Computed values

transition-state theory on rev-vdW-DF2//r2SCAN+rVV10 (no better than guessing on published processes) run on pristine Ru(0001) compared with an amorphous Si₃N₄ surface carrying 4.3 NH₂ and 4.3 NH groups per nm², initial uptake of MoF6 with no inhibitor, p_precursor = 10 Pa (remark: this method missed its lab check on sticking probabilities; first steps on ideal surfaces, not a film's selectivity; one patch of a glass that a learned potential made; the slab has a lower form; this approach missed its lab check on selectivity) finished: log10 of the uptake rate ratio of Ru(0001) to Si₃N₄ at 250 °C = 2.2